Computed values

Rh3Co13 in Cmm2, +2% biaxial strain in the (010) plane, other dimensions held
functional: PBEsol
average nearest-neighbor distance: 2.484 Å
minimum first-shell coordination distance d_min of Rh: 2.498 Å
longest Rh bond length in the first coordination shell: 2.697 Å

In2GaS in Cmcm, -3% biaxial strain in the (010) plane, other dimensions held
functional: r2SCAN
average nearest-neighbor distance: 2.738 Å
minimum first-shell coordination distance d_min of S: 2.659 Å
longest S bond length in the first coordination shell: 2.822 Å

InAu₂Sb in P4/mmm, uniaxial strain ∥ [100]: +1%, transverse dimensions constant
functional: r2SCAN
average nearest-neighbor distance: 2.850 Å
minimum first-shell coordination distance d_min of Au: 2.850 Å
longest Au bond length in the first coordination shell: 2.862 Å

WSnO₄ in Pnna, [010], [001] shear strain component = +3.6%
functional: HSE06
average nearest-neighbor distance: 1.888 Å
minimum first-shell coordination distance d_min of W: 1.794 Å
longest W bond length in the first coordination shell: 2.150 Å

KPbTa₂O₆ in Fm3̄m, uniaxial strain ∥ [110]: +2%, transverse dimensions constant
functional: r2SCAN
average nearest-neighbor distance: 2.187 Å
minimum first-shell coordination distance d_min of Pb: 2.846 Å
longest Pb bond length in the first coordination shell: 2.903 Å

Mo₃Ru₃AgAl in Pmm2, [010], [001] shear strain component = +4.5%
functional: r2SCAN
average nearest-neighbor distance: 2.456 Å
minimum first-shell coordination distance d_min of Al: 2.613 Å
longest Al bond length in the first coordination shell: 2.840 Å

NdAuAl in P6̄2m, at the lattice parameters of NdCuAl
functional: PBEsol
average nearest-neighbor distance: 2.751 Å
mean first-shell distance ⟨R⟩ for the Au site: 2.804 Å

Ba5Bi2OSe in P4/mmm, on the lattice of Ba5Bi2OTe
functional: HSE06
average nearest-neighbor distance: 3.182 Å
mean Se-site bond distance (CN = 6): 3.533 Å